ordered Sn0.5Ge0.5O2 in Cmmm, orthorhombic by RPBE => computed VBM–CBM gap 0.00 eV
PbSiP2 in P3m1, trigonal, -0.5% biaxial strain in the (0001) plane by PBE+D3(BJ) (remark: doubtful: the gap is so narrow that the bands may be crossed or inverted) => computed VBM–CBM gap 0.08 eV
Bi2LaLiO7 in I-4m2, tetragonal, +1.8% shear strain between [100] and [001] by DFT (r2SCAN) => computed VBM–CBM gap 0.00 eV
SnGe3SSe3 in Pm, monoclinic by GLLB-SC => computed VBM–CBM gap 1.17 eV
antiperovskite SnCa3O by rSCAN (remark: doubtful: the gap is so narrow that the bands may be crossed or inverted) => computed VBM–CBM gap 0.13 eV
NbTaZrN3 in Amm2, orthorhombic by DFT-PBE => computed VBM–CBM gap 0.00 eV
SnNiS3 in R3m, rhombohedral, +2.25% shear strain between [1-100] and [11-20] by DFT (LDA) => computed VBM–CBM gap 0.00 eV
WMo2VS8 in P3m1, +3% uniaxial strain along [11-20] by PBE+D3(BJ) => computed VBM–CBM gap 0.00 eV
PbSi2C3 in P3m1 by GW (G₀W₀@PBE) => computed VBM–CBM gap 0.81 eV
Cu3TeS3Cl in R3m, +1.6% biaxial strain in the (0001) plane, other dimensions held by hybrid DFT (HSE06) => computed VBM–CBM gap 1.52 eV
AlGa2PAs2 in I-4m2, tetragonal, +1% biaxial strain in the (001) plane by DFT (LDA) => computed VBM–CBM gap 0.74 eV
CdZnTe2 in P3m1, +1% biaxial strain in the (0001) plane, other dimensions held by r²SCAN0 => computed VBM–CBM gap 2.44 eV
Zn4Hg2Se3Te3 in P3m1, trigonal by hybrid DFT (HSE06) => computed VBM–CBM gap 0.28 eV
AlBP2 in P-4m2, tetragonal by HSEsol => computed VBM–CBM gap 1.34 eV
GaBAsBi in R3m by DFT (LDA) => computed VBM–CBM gap 0.00 eV
rock-salt MgS, +2.25% biaxial strain in the (111) plane by GW (G₀W₀@PBE) => computed VBM–CBM gap 3.96 eV